Relaxed structures from a DFT study of an adlayer of EtCp on Al/Ru-terminated RuAl(110)

They can include metastable forms and reference structures, such as a clean host or a free molecule. Learned potentials proposed many of the starting structures, and made any amorphous part.

A slab (Al56C14H18Ru56), relaxed in rev-vdW-DF2 with the first 56 atoms held:
144
Lattice="14.6617 0 0 -4.8872 12.0953 0 0 0 27.5" pbc="T T F"
Al 3.665 0 6
Al 10.996 0 6
Ru 1.222 0.864 6
Ru 8.553 0.864 6
Al 6.109 1.728 6
Al 13.44 1.728 6
Ru 3.665 2.592 6
Ru 10.996 2.592 6
Al 1.222 3.456 6
Al 8.553 3.456 6
Ru -1.222 4.32 6
Ru 6.109 4.32 6
Al 3.665 5.184 6
Al 10.996 5.184 6
Ru 1.222 6.048 6
Ru 8.553 6.048 6
Al -1.222 6.912 6
Al 6.109 6.912 6
Ru 3.665 7.776 6
Ru 10.996 7.776 6
Al 1.222 8.639 6
Al 8.553 8.639 6
Ru -1.222 9.503 6
Ru 6.109 9.503 6
Al -3.665 10.367 6
Al 3.665 10.367 6
Ru 1.222 11.231 6
Ru 8.553 11.231 6
Al 0 0 8.116
Al 7.331 0 8.116
Ru 4.887 0.864 8.116
Ru 12.218 0.864 8.116
Al 2.444 1.728 8.116
Al 9.774 1.728 8.116
Ru 0 2.592 8.116
Ru 7.331 2.592 8.116
Al 4.887 3.456 8.116
Al 12.218 3.456 8.116
Ru 2.444 4.32 8.116
Ru 9.774 4.32 8.116
Al 0 5.184 8.116
Al 7.331 5.184 8.116
Ru -2.444 6.048 8.116
Ru 4.887 6.048 8.116
Al 2.444 6.912 8.116
Al 9.774 6.912 8.116
Ru 0 7.776 8.116
Ru 7.331 7.776 8.116
Al -2.444 8.639 8.116
Al 4.887 8.639 8.116
Ru 2.444 9.503 8.116
Ru 9.774 9.503 8.116
Al 0 10.367 8.116
Al 7.331 10.367 8.116
Ru -2.444 11.231 8.116
Ru 4.887 11.231 8.116
Al 10.993 0 10.187
Ru 1.223 0.852 10.197
Ru 8.55 0.872 10.212
Al 13.453 1.728 10.2
Ru 3.681 2.579 10.236
Ru 11.005 2.586 10.219
Al 1.222 3.456 10.189
Al 8.552 3.456 10.238
Ru -1.238 4.332 10.236
Ru 6.1 4.326 10.219
Al 3.652 5.183 10.2
Ru 8.555 6.04 10.211
Ru 1.221 6.06 10.198
Al 6.112 6.911 10.187
Ru 3.669 7.778 10.204
Ru 10.996 7.764 10.232
Al 1.22 8.644 10.204
Al 8.549 8.64 10.197
Ru -1.222 9.503 10.2
Ru 6.109 9.503 10.204
Al -3.664 10.363 10.204
Al 3.669 10.367 10.197
Ru 1.222 11.243 10.232
Ru 8.549 11.229 10.204
Al 3.682 0.003 10.257
Al 6.111 1.731 10.263
Al 10.994 5.181 10.263
Al -1.238 6.909 10.257
Al 14.643 0.022 12.326
Ru 12.206 0.852 12.277
Al 2.45 1.698 12.284
Al 9.743 1.754 12.324
Ru 0.032 2.595 12.289
Al 12.23 3.438 12.304
Al 4.875 3.474 12.304
Ru 2.411 4.317 12.289
Al -0.007 5.213 12.284
Al 7.362 5.158 12.323
Ru 4.899 6.06 12.277
Al 2.462 6.889 12.326
Al 9.74 6.935 12.274
Ru 0.049 7.805 12.333
Ru 7.304 7.764 12.283
Al -2.417 8.646 12.298
Al 4.891 8.655 12.345
Ru 2.473 9.483 12.286
Ru 9.745 9.524 12.286
Al -0.027 10.361 12.298
Al 7.327 10.352 12.345
Ru -2.492 11.202 12.333
Ru 4.914 11.243 12.283
Al 2.478 12.072 12.275
Ru 7.27 2.576 12.428
Ru 9.835 4.337 12.428
Ru 4.92 0.831 12.552
Ru 12.185 6.08 12.552
C 6.316 0.462 14.397
C 7.121 1.726 14.421
C 4.79 2.16 14.417
C 6.159 2.803 14.392
C 10.944 4.11 14.393
C 12.313 4.752 14.418
C 9.983 5.189 14.421
C 10.789 6.451 14.396
H 0.132 7.618 14.415
H -2.575 11.387 14.416
C 4.921 0.737 14.675
H 3.912 2.728 14.742
H -1.471 4.183 14.743
C -2.478 6.175 14.675
H 10.347 7.41 14.693
H 1.873 11.599 14.693
H 10.777 3.172 14.926
H 6.325 3.741 14.925
H 8.038 1.779 15.013
H 9.066 5.136 15.012
H 2.148 0.864 15.274
H 0.296 6.046 15.273
C -0.134 7.054 15.353
C -2.309 11.951 15.354
H -2.023 8.078 15.508
H -0.42 10.928 15.506
C -1.638 7.045 15.576
C -0.805 11.961 15.576
H 0.386 7.588 16.163
H -2.828 11.417 16.164
H 4.282 0.198 16.614
H -1.837 6.712 16.614

A slab (Al56C14H18Ru56), relaxed in rev-vdW-DF2 with the first 56 atoms held:
144
Lattice="14.6617 0 0 -4.8872 12.0953 0 0 0 27.5" pbc="T T F"
Al 3.665 0 6
Al 10.996 0 6
Ru 1.222 0.864 6
Ru 8.553 0.864 6
Al 6.109 1.728 6
Al 13.44 1.728 6
Ru 3.665 2.592 6
Ru 10.996 2.592 6
Al 1.222 3.456 6
Al 8.553 3.456 6
Ru -1.222 4.32 6
Ru 6.109 4.32 6
Al 3.665 5.184 6
Al 10.996 5.184 6
Ru 1.222 6.048 6
Ru 8.553 6.048 6
Al -1.222 6.912 6
Al 6.109 6.912 6
Ru 3.665 7.776 6
Ru 10.996 7.776 6
Al 1.222 8.639 6
Al 8.553 8.639 6
Ru -1.222 9.503 6
Ru 6.109 9.503 6
Al -3.665 10.367 6
Al 3.665 10.367 6
Ru 1.222 11.231 6
Ru 8.553 11.231 6
Al 0 0 8.116
Al 7.331 0 8.116
Ru 4.887 0.864 8.116
Ru 12.218 0.864 8.116
Al 2.444 1.728 8.116
Al 9.774 1.728 8.116
Ru 0 2.592 8.116
Ru 7.331 2.592 8.116
Al 4.887 3.456 8.116
Al 12.218 3.456 8.116
Ru 2.444 4.32 8.116
Ru 9.774 4.32 8.116
Al 0 5.184 8.116
Al 7.331 5.184 8.116
Ru -2.444 6.048 8.116
Ru 4.887 6.048 8.116
Al 2.444 6.912 8.116
Al 9.774 6.912 8.116
Ru 0 7.776 8.116
Ru 7.331 7.776 8.116
Al -2.444 8.639 8.116
Al 4.887 8.639 8.116
Ru 2.444 9.503 8.116
Ru 9.774 9.503 8.116
Al 0 10.367 8.116
Al 7.331 10.367 8.116
Ru -2.444 11.231 8.116
Ru 4.887 11.231 8.116
Ru 1.226 0.869 10.204
Ru 8.557 0.868 10.204
Ru 3.686 2.585 10.243
Ru 11.016 2.585 10.243
Al 1.215 3.447 10.192
Al 8.545 3.446 10.192
Ru -1.223 4.331 10.214
Ru 6.109 4.331 10.214
Al 3.664 5.187 10.19
Al 10.995 5.187 10.191
Ru 1.225 6.045 10.205
Ru 8.555 6.044 10.206
Al -1.223 6.919 10.204
Al 6.108 6.918 10.204
Ru 3.656 7.777 10.207
Ru 10.987 7.777 10.207
Al 1.207 8.64 10.2
Al 8.538 8.639 10.2
Ru -1.238 9.508 10.199
Ru 6.093 9.507 10.199
Al -3.667 10.369 10.21
Al 3.664 10.369 10.209
Ru 1.217 11.242 10.225
Ru 8.548 11.242 10.224
Al 3.684 0.01 10.257
Al 11.015 0.01 10.256
Al 6.127 1.74 10.276
Al 13.457 1.74 10.275
Al -4.852 12.068 12.244
Al 2.479 12.071 12.245
Al 2.444 1.7 12.285
Al 9.777 1.697 12.287
Al 4.902 3.471 12.29
Al 12.232 3.472 12.29
Ru 2.43 4.322 12.27
Ru 9.758 4.32 12.27
Al -0.021 5.201 12.328
Al 7.308 5.201 12.33
Ru 4.853 6.06 12.292
Ru 12.185 6.061 12.291
Al 2.417 6.889 12.347
Al 9.748 6.887 12.348
Ru -0.008 7.769 12.301
Ru 7.323 7.769 12.301
Al -2.433 8.634 12.342
Al 4.898 8.632 12.342
Ru 9.776 9.448 12.286
Ru 2.447 9.45 12.287
Al -0.004 10.337 12.295
Al 7.326 10.337 12.295
Ru -2.448 11.194 12.336
Ru 4.882 11.194 12.334
Ru 4.939 0.832 12.542
Ru 12.271 0.829 12.543
Ru 0.012 2.624 12.474
Ru 7.346 2.623 12.475
C 6.36 0.49 14.38
C 13.702 0.503 14.38
C -0.227 1.808 14.437
C 7.107 1.787 14.435
C 4.76 2.121 14.407
C 12.083 2.114 14.409
C 6.099 2.822 14.391
C 13.414 2.83 14.388
H -2.458 11.187 14.378
H 4.859 11.245 14.387
C 4.954 0.702 14.659
C 12.294 0.697 14.66
H 11.178 2.637 14.733
H 3.86 2.653 14.731
H 1.953 11.643 14.676
H 9.306 11.661 14.675
H -1.133 3.779 14.917
H 6.225 3.767 14.925
H 0.646 1.922 15.082
H 7.985 1.889 15.075
H 2.197 0.674 15.226
H 9.55 0.682 15.321
C -2.225 11.78 15.31
C 5.124 11.782 15.344
H 7.06 10.843 15.436
H -0.284 10.862 15.47
C -0.727 11.87 15.546
C 6.626 11.852 15.544
H -2.727 11.225 16.118
H 4.64 11.191 16.137
H 4.329 0.107 16.589
H 11.711 0.065 16.591

A slab (Al56C21H27Ru56), relaxed in rev-vdW-DF2 with the first 56 atoms held:
160
Lattice="14.6617 0 0 -4.8872 12.0953 0 0 0 27.5" pbc="T T F"
Al 3.665 0 6
Al 10.996 0 6
Ru 1.222 0.864 6
Ru 8.553 0.864 6
Al 6.109 1.728 6
Al 13.44 1.728 6
Ru 3.665 2.592 6
Ru 10.996 2.592 6
Al 1.222 3.456 6
Al 8.553 3.456 6
Ru -1.222 4.32 6
Ru 6.109 4.32 6
Al 3.665 5.184 6
Al 10.996 5.184 6
Ru 1.222 6.048 6
Ru 8.553 6.048 6
Al -1.222 6.912 6
Al 6.109 6.912 6
Ru 3.665 7.776 6
Ru 10.996 7.776 6
Al 1.222 8.639 6
Al 8.553 8.639 6
Ru -1.222 9.503 6
Ru 6.109 9.503 6
Al -3.665 10.367 6
Al 3.665 10.367 6
Ru 1.222 11.231 6
Ru 8.553 11.231 6
Al 0 0 8.116
Al 7.331 0 8.116
Ru 4.887 0.864 8.116
Ru 12.218 0.864 8.116
Al 2.444 1.728 8.116
Al 9.774 1.728 8.116
Ru 0 2.592 8.116
Ru 7.331 2.592 8.116
Al 4.887 3.456 8.116
Al 12.218 3.456 8.116
Ru 2.444 4.32 8.116
Ru 9.774 4.32 8.116
Al 0 5.184 8.116
Al 7.331 5.184 8.116
Ru -2.444 6.048 8.116
Ru 4.887 6.048 8.116
Al 2.444 6.912 8.116
Al 9.774 6.912 8.116
Ru 0 7.776 8.116
Ru 7.331 7.776 8.116
Al -2.444 8.639 8.116
Al 4.887 8.639 8.116
Ru 2.444 9.503 8.116
Ru 9.774 9.503 8.116
Al 0 10.367 8.116
Al 7.331 10.367 8.116
Ru -2.444 11.231 8.116
Ru 4.887 11.231 8.116
Al 3.686 0.012 10.185
Al 10.978 0.01 10.2
Ru 1.226 0.87 10.238
Ru 8.527 0.875 10.232
Ru 3.661 2.597 10.215
Ru 10.996 2.596 10.183
Al 8.526 3.453 10.241
Ru -1.195 4.304 10.231
Ru 6.096 4.315 10.241
Al 3.642 5.179 10.203
Al 11.012 5.183 10.191
Ru 1.209 6.057 10.201
Ru 8.565 6.062 10.226
Al -1.23 6.92 10.189
Al 6.147 6.92 10.237
Ru 3.674 7.759 10.191
Ru 11.002 7.792 10.21
Al 1.22 8.638 10.195
Ru -1.235 9.515 10.211
Ru 6.128 9.489 10.237
Al -3.699 10.368 10.189
Al 3.673 10.354 10.186
Ru 1.221 11.218 10.203
Ru 8.53 11.245 10.206
Al 6.087 1.719 10.271
Al 13.459 1.734 10.253
Al 1.236 3.46 10.274
Al 8.569 8.652 10.278
Ru -2.428 11.202 12.24
Ru 12.157 0.852 12.326
Al 2.481 1.717 12.274
Al 9.771 1.76 12.27
Al 4.846 3.438 12.289
Al 12.239 3.434 12.278
Ru 9.848 4.331 12.286
Al 0.015 5.195 12.287
Al 7.348 5.168 12.271
Ru 4.86 6.045 12.28
Ru -2.429 6.054 12.285
Al 2.42 6.918 12.304
Al 9.806 6.925 12.264
Ru -0.03 7.788 12.281
Al 4.892 8.612 12.284
Ru 2.472 9.48 12.279
Al 0.019 10.352 12.333
Al 7.345 10.369 12.285
Ru 4.867 11.213 12.276
Al 2.415 12.066 12.263
Al 9.744 12.087 12.289
Al -2.458 8.637 12.351
Ru 4.88 0.829 12.466
Ru 7.296 2.576 12.542
Ru 2.416 4.349 12.459
Ru 9.771 9.536 12.485
Ru 0.049 2.558 12.556
Ru 7.377 7.748 12.575
C 5.979 0.594 14.385
H 12.165 0.943 14.415
C 7.386 1.132 14.367
C 5.106 1.748 14.427
C 1.451 2.238 14.401
C 6.006 2.956 14.427
C 2.225 3.522 14.43
C -0.12 3.897 14.403
C 1.233 4.576 14.383
H 4.742 6.323 14.437
C 8.758 7.382 14.417
C 9.583 8.631 14.448
C 7.26 9.105 14.417
C 8.64 9.726 14.413
H 8.239 0.507 14.66
H 1.909 1.288 14.703
C 0.048 2.48 14.674
C 7.381 2.553 14.653
H -1.014 4.444 14.72
H 9.189 6.42 14.719
C 7.365 7.683 14.692
H 6.386 9.687 14.729
H 5.642 3.932 14.765
H 1.37 5.518 14.918
H 0.872 11.778 14.946
H 4.208 1.745 15.048
H 10.498 8.667 15.044
H 8.813 10.651 14.967
H 3.113 3.611 15.062
H 9.411 2.86 15.241
H 8.442 4.329 15.218
H 11.926 2.503 15.278
H 4.581 7.858 15.332
C 12.398 1.513 15.359
C 5.007 6.846 15.393
C 8.414 3.261 15.489
H 14.336 0.585 15.555
C 13.898 1.598 15.592
H 6.887 5.812 15.58
C 6.511 6.848 15.616
H 11.9 0.955 16.168
H 4.487 6.301 16.198
H -0.589 1.964 16.623
H 6.716 7.206 16.646
C 8.136 3.104 16.991
H 8.129 2.042 17.28
H 7.157 3.531 17.258
H 8.906 3.615 17.588

A slab (Al56C21H27Ru56), relaxed in rev-vdW-DF2 with the first 56 atoms held:
160
Lattice="14.6617 0 0 -4.8872 12.0953 0 0 0 27.5" pbc="T T F"
Al 3.665 0 6
Al 10.996 0 6
Ru 1.222 0.864 6
Ru 8.553 0.864 6
Al 6.109 1.728 6
Al 13.44 1.728 6
Ru 3.665 2.592 6
Ru 10.996 2.592 6
Al 1.222 3.456 6
Al 8.553 3.456 6
Ru -1.222 4.32 6
Ru 6.109 4.32 6
Al 3.665 5.184 6
Al 10.996 5.184 6
Ru 1.222 6.048 6
Ru 8.553 6.048 6
Al -1.222 6.912 6
Al 6.109 6.912 6
Ru 3.665 7.776 6
Ru 10.996 7.776 6
Al 1.222 8.639 6
Al 8.553 8.639 6
Ru -1.222 9.503 6
Ru 6.109 9.503 6
Al -3.665 10.367 6
Al 3.665 10.367 6
Ru 1.222 11.231 6
Ru 8.553 11.231 6
Al 0 0 8.116
Al 7.331 0 8.116
Ru 4.887 0.864 8.116
Ru 12.218 0.864 8.116
Al 2.444 1.728 8.116
Al 9.774 1.728 8.116
Ru 0 2.592 8.116
Ru 7.331 2.592 8.116
Al 4.887 3.456 8.116
Al 12.218 3.456 8.116
Ru 2.444 4.32 8.116
Ru 9.774 4.32 8.116
Al 0 5.184 8.116
Al 7.331 5.184 8.116
Ru -2.444 6.048 8.116
Ru 4.887 6.048 8.116
Al 2.444 6.912 8.116
Al 9.774 6.912 8.116
Ru 0 7.776 8.116
Ru 7.331 7.776 8.116
Al -2.444 8.639 8.116
Al 4.887 8.639 8.116
Ru 2.444 9.503 8.116
Ru 9.774 9.503 8.116
Al 0 10.367 8.116
Al 7.331 10.367 8.116
Ru -2.444 11.231 8.116
Ru 4.887 11.231 8.116
Al 3.688 0.008 10.182
Al 10.981 0.011 10.201
Ru 1.228 0.87 10.241
Ru 8.528 0.877 10.234
Ru 3.663 2.592 10.215
Ru 10.996 2.597 10.184
Al 8.526 3.455 10.241
Ru -1.194 4.303 10.231
Ru 6.096 4.312 10.236
Al 3.638 5.173 10.187
Al 11.011 5.181 10.192
Ru 1.212 6.059 10.206
Ru 8.565 6.065 10.228
Al -1.228 6.917 10.187
Al 6.147 6.923 10.231
Ru 3.673 7.755 10.194
Ru 11.003 7.786 10.21
Al 1.222 8.638 10.199
Ru -1.234 9.513 10.209
Ru 6.124 9.491 10.24
Al -3.696 10.366 10.189
Al 3.672 10.352 10.185
Ru 1.224 11.216 10.205
Ru 8.535 11.245 10.204
Al 6.089 1.716 10.271
Al 13.46 1.734 10.254
Al 1.241 3.463 10.276
Al 8.57 8.656 10.276
Ru -2.424 11.21 12.239
Ru 12.159 0.859 12.329
Al 2.483 1.727 12.277
Al 9.768 1.762 12.274
Al 4.846 3.426 12.285
Al 12.237 3.44 12.278
Ru 9.843 4.335 12.289
Al 0.017 5.191 12.286
Al 7.338 5.184 12.263
Ru 4.834 6.031 12.253
Ru -2.429 6.057 12.284
Al 2.409 6.934 12.325
Al 9.803 6.933 12.272
Ru -0.04 7.782 12.283
Al -2.46 8.645 12.345
Al 4.884 8.595 12.3
Ru 2.477 9.488 12.284
Al 0.021 10.342 12.331
Al 7.345 10.382 12.275
Ru 4.862 11.214 12.273
Al 2.415 12.075 12.27
Al 9.742 12.085 12.291
Ru 4.88 0.814 12.466
Ru 7.286 2.593 12.544
Ru 2.434 4.366 12.477
Ru 9.78 9.531 12.485
Ru 0.051 2.561 12.554
Ru 7.367 7.777 12.555
C 6.014 0.589 14.381
H 12.165 0.923 14.408
C 7.404 1.178 14.374
C 5.098 1.708 14.426
C 1.446 2.22 14.396
C 5.953 2.946 14.418
C 2.233 3.497 14.433
C -0.108 3.894 14.406
C 1.25 4.559 14.394
C 8.686 7.346 14.418
C 9.589 8.545 14.44
C 7.312 9.174 14.407
C 8.724 9.702 14.423
H 8.273 0.582 14.677
H 1.894 1.265 14.698
C 0.045 2.474 14.671
C 7.34 2.598 14.655
H 5.552 3.911 14.75
H -0.998 4.448 14.723
H 9.054 6.363 14.731
C 7.314 7.749 14.667
H 6.466 9.801 14.712
H 1.395 5.496 14.937
H 0.938 11.763 14.937
H 10.515 8.519 15.018
H 8.955 10.603 14.996
H 4.205 1.674 15.056
H 3.119 3.572 15.069
H 9.347 3.098 15.218
H 6.315 5.939 15.221
C 12.39 1.506 15.347
H 11.913 2.492 15.255
H 8.209 4.445 15.288
H 5.293 7.375 15.266
C 8.316 3.369 15.504
C 6.305 7.006 15.501
H 14.328 0.584 15.559
C 13.889 1.597 15.587
H 11.89 0.951 16.157
H -0.606 1.969 16.618
C 8.09 3.116 17.002
C 6.593 7.154 17.002
H 8.215 2.049 17.244
H 7.073 3.412 17.301
H 7.589 6.758 17.253
H 6.566 8.212 17.305
H 8.805 3.69 17.61
H 5.848 6.61 17.6

A slab (Al56C21H27Ru56), relaxed in rev-vdW-DF2 with the first 56 atoms held:
160
Lattice="14.6617 0 0 -4.8872 12.0953 0 0 0 27.5" pbc="T T F"
Al 3.665 0 6
Al 10.996 0 6
Ru 1.222 0.864 6
Ru 8.553 0.864 6
Al 6.109 1.728 6
Al 13.44 1.728 6
Ru 3.665 2.592 6
Ru 10.996 2.592 6
Al 1.222 3.456 6
Al 8.553 3.456 6
Ru -1.222 4.32 6
Ru 6.109 4.32 6
Al 3.665 5.184 6
Al 10.996 5.184 6
Ru 1.222 6.048 6
Ru 8.553 6.048 6
Al -1.222 6.912 6
Al 6.109 6.912 6
Ru 3.665 7.776 6
Ru 10.996 7.776 6
Al 1.222 8.639 6
Al 8.553 8.639 6
Ru -1.222 9.503 6
Ru 6.109 9.503 6
Al -3.665 10.367 6
Al 3.665 10.367 6
Ru 1.222 11.231 6
Ru 8.553 11.231 6
Al 0 0 8.116
Al 7.331 0 8.116
Ru 4.887 0.864 8.116
Ru 12.218 0.864 8.116
Al 2.444 1.728 8.116
Al 9.774 1.728 8.116
Ru 0 2.592 8.116
Ru 7.331 2.592 8.116
Al 4.887 3.456 8.116
Al 12.218 3.456 8.116
Ru 2.444 4.32 8.116
Ru 9.774 4.32 8.116
Al 0 5.184 8.116
Al 7.331 5.184 8.116
Ru -2.444 6.048 8.116
Ru 4.887 6.048 8.116
Al 2.444 6.912 8.116
Al 9.774 6.912 8.116
Ru 0 7.776 8.116
Ru 7.331 7.776 8.116
Al -2.444 8.639 8.116
Al 4.887 8.639 8.116
Ru 2.444 9.503 8.116
Ru 9.774 9.503 8.116
Al 0 10.367 8.116
Al 7.331 10.367 8.116
Ru -2.444 11.231 8.116
Ru 4.887 11.231 8.116
Ru 8.581 0.849 10.234
Ru 1.213 0.86 10.238
Al 6.127 1.719 10.2
Al 13.415 1.726 10.191
Ru 3.685 2.578 10.198
Ru 10.987 2.605 10.207
Al 1.254 3.459 10.19
Al 8.543 3.469 10.188
Ru -1.212 4.311 10.205
Ru 6.094 4.334 10.241
Al 10.994 5.183 10.197
Ru 1.219 6.038 10.206
Ru 8.544 6.066 10.194
Al -1.213 6.907 10.189
Al 6.069 6.9 10.232
Ru 3.65 7.761 10.228
Ru 11.008 7.763 10.205
Al 1.209 8.647 10.2
Al 8.581 8.649 10.185
Ru -1.251 9.521 10.23
Ru 6.122 9.505 10.232
Al 3.69 10.364 10.25
Ru 1.224 11.232 10.188
Ru 8.555 11.236 10.214
Al 11.014 0.006 10.273
Al 3.648 5.169 10.283
Al -3.685 10.362 10.275
Al -1.243 12.09 10.255
Ru -0.007 2.63 12.246
Al 14.611 0.017 12.273
Ru 4.953 0.868 12.332
Al 2.481 1.74 12.277
Al 9.794 1.734 12.29
Ru 7.354 2.602 12.277
Al 4.863 3.44 12.268
Al 12.202 3.474 12.329
Ru 9.745 4.328 12.283
Al 0.012 5.195 12.32
Al 7.336 5.222 12.304
Ru -2.413 6.038 12.28
Al 2.417 6.905 12.271
Al 9.806 6.885 12.324
Ru -0.019 7.77 12.286
Ru 7.389 7.78 12.253
Al -2.458 8.633 12.287
Al 4.881 8.623 12.269
Ru 2.382 9.503 12.319
Al -0.023 10.388 12.271
Al 7.385 10.38 12.266
Al 2.47 12.073 12.276
Ru 12.204 0.915 12.461
Ru 2.434 4.295 12.498
Ru 9.79 9.452 12.469
Ru -2.505 11.271 12.55
Ru 4.845 6.045 12.55
Ru 4.951 11.186 12.557
C 12.046 0.05 14.42
C 9.695 0.399 14.427
H 4.826 0.952 14.381
C 11.04 1.091 14.397
C 3.572 4.067 14.408
C 4.964 4.646 14.4
C 3.51 6.414 14.421
C -3.692 9.276 14.395
C -2.345 9.964 14.415
C 9.967 10.321 14.424
C 6.396 10.854 14.376
C -3.93 11.61 14.38
C 2.641 5.178 14.491
H 2.389 9.735 14.459
H 0.494 0.464 14.678
H 5.834 4.048 14.691
C 4.889 6.061 14.663
H 3.104 7.383 14.731
H -1.449 9.427 14.744
H 6.865 9.905 14.669
C 4.995 11.076 14.674
C -2.527 11.383 14.666
H 8.799 0.934 14.758
H 0.353 3.484 14.818
H 11.175 2.029 14.942
H 10.835 8.337 14.936
H 3.393 3.137 14.952
H 12.93 0.136 15.056
H 0.762 5.992 15.145
H 5.657 6.671 15.137
H 9.083 10.237 15.061
H 0.238 11.462 15.193
C 4.635 0.34 15.311
H 4.616 9.132 15.444
C 2.712 10.155 15.449
H 2.666 1.192 15.545
C 1.488 5.227 15.482
H 2.302 11.171 15.516
C 3.147 0.199 15.573
C 4.223 10.155 15.584
C 0.764 3.911 15.753
H 5.14 0.891 16.121
H 1.44 3.163 16.196
H 2.236 9.534 16.224
H 1.899 5.605 16.442
H -0.071 4.067 16.452
H 4.483 10.44 16.624
H -1.88 11.922 16.608

A slab (Al56C21H27Ru56), relaxed in rev-vdW-DF2 with the first 56 atoms held:
160
Lattice="14.6617 0 0 -4.8872 12.0953 0 0 0 27.5" pbc="T T F"
Al 3.665 0 6
Al 10.996 0 6
Ru 1.222 0.864 6
Ru 8.553 0.864 6
Al 6.109 1.728 6
Al 13.44 1.728 6
Ru 3.665 2.592 6
Ru 10.996 2.592 6
Al 1.222 3.456 6
Al 8.553 3.456 6
Ru -1.222 4.32 6
Ru 6.109 4.32 6
Al 3.665 5.184 6
Al 10.996 5.184 6
Ru 1.222 6.048 6
Ru 8.553 6.048 6
Al -1.222 6.912 6
Al 6.109 6.912 6
Ru 3.665 7.776 6
Ru 10.996 7.776 6
Al 1.222 8.639 6
Al 8.553 8.639 6
Ru -1.222 9.503 6
Ru 6.109 9.503 6
Al -3.665 10.367 6
Al 3.665 10.367 6
Ru 1.222 11.231 6
Ru 8.553 11.231 6
Al 0 0 8.116
Al 7.331 0 8.116
Ru 4.887 0.864 8.116
Ru 12.218 0.864 8.116
Al 2.444 1.728 8.116
Al 9.774 1.728 8.116
Ru 0 2.592 8.116
Ru 7.331 2.592 8.116
Al 4.887 3.456 8.116
Al 12.218 3.456 8.116
Ru 2.444 4.32 8.116
Ru 9.774 4.32 8.116
Al 0 5.184 8.116
Al 7.331 5.184 8.116
Ru -2.444 6.048 8.116
Ru 4.887 6.048 8.116
Al 2.444 6.912 8.116
Al 9.774 6.912 8.116
Ru 0 7.776 8.116
Ru 7.331 7.776 8.116
Al -2.444 8.639 8.116
Al 4.887 8.639 8.116
Ru 2.444 9.503 8.116
Ru 9.774 9.503 8.116
Al 0 10.367 8.116
Al 7.331 10.367 8.116
Ru -2.444 11.231 8.116
Ru 4.887 11.231 8.116
Ru 1.222 0.869 10.183
Ru 8.55 0.862 10.216
Al 13.414 1.728 10.24
Ru 3.694 2.575 10.232
Ru 10.984 2.585 10.236
Al 8.525 3.444 10.184
Al 1.238 3.455 10.194
Ru -1.208 4.335 10.226
Ru 6.099 4.331 10.206
Al 3.657 5.189 10.188
Al 11.035 5.192 10.233
Ru 8.561 6.027 10.194
Ru 1.224 6.063 10.205
Al 6.11 6.911 10.198
Ru 3.655 7.786 10.206
Ru 11.01 7.761 10.243
Al 1.189 8.64 10.191
Al 8.559 8.624 10.186
Ru -1.243 9.519 10.201
Ru 6.111 9.489 10.205
Al -3.682 10.378 10.2
Al 3.687 10.374 10.192
Ru 1.229 11.238 10.241
Ru 8.528 11.243 10.233
Al 3.687 0.008 10.253
Al 6.129 1.735 10.277
Al -1.207 6.928 10.281
Al 6.09 12.085 10.27
Ru 2.453 9.47 12.248
Al -0.007 0.029 12.27
Al 2.464 1.71 12.279
Al 9.735 1.696 12.284
Ru 0.069 2.601 12.288
Al 4.906 3.464 12.287
Al 12.222 3.458 12.267
Ru 2.461 4.326 12.289
Ru 9.716 4.3 12.255
Al 0.032 5.198 12.266
Al 7.298 5.206 12.325
Ru 4.852 6.057 12.282
Al 2.429 6.904 12.323
Al 9.773 6.861 12.307
Ru 7.363 7.76 12.284
Al 4.905 8.621 12.331
Al -2.42 8.652 12.274
Ru 9.755 9.484 12.272
Al 7.307 10.347 12.272
Al -0.035 10.36 12.282
Ru -2.505 11.225 12.325
Al 2.487 12.084 12.28
Ru 12.18 0.872 12.537
Ru 7.327 2.639 12.478
Ru -2.396 6.038 12.549
Ru 0.007 7.804 12.495
Ru 4.894 11.191 12.468
Ru 4.941 0.834 12.555
C 6.333 0.493 14.398
C 10.856 1.238 14.417
C 7.122 1.769 14.434
C 4.783 2.172 14.405
C 6.143 2.833 14.395
C -1.04 5.678 14.413
C -2.524 7.421 14.404
C -1.141 8.023 14.405
C 6.036 10.976 14.383
H -2.518 11.346 14.414
C 7.425 11.569 14.373
C 5.116 12.094 14.427
C -0.19 6.928 14.487
C 12.245 0.895 14.649
C 4.933 0.752 14.672
H 10.461 2.208 14.742
H 3.894 2.728 14.721
H -0.616 4.714 14.72
C -2.424 6.007 14.662
H 11.26 8.005 14.7
H 8.295 10.974 14.675
H 1.893 11.634 14.705
H 2.085 8.645 14.807
H 6.291 3.771 14.936
H -0.978 8.956 14.947
H 5.848 10.057 14.942
H -0.41 1.495 15.122
H 8.01 1.842 15.068
H 11.483 5.381 15.137
H 4.225 12.057 15.059
H 1.695 6.14 15.155
H 2.145 0.804 15.287
H 13.035 2.761 15.313
C -2.277 11.905 15.361
C 13.223 1.686 15.476
C 0.96 6.9 15.482
H -0.35 10.958 15.551
C -0.776 11.976 15.59
C 1.669 8.225 15.743
H 0.984 8.974 16.172
H -2.776 11.346 16.168
H 0.55 6.526 16.444
H 2.499 8.085 16.452
H 4.292 0.244 16.622
C 13.104 1.355 16.971
H 13.321 0.293 17.157
H 12.087 1.56 17.338
H 13.809 1.957 17.564
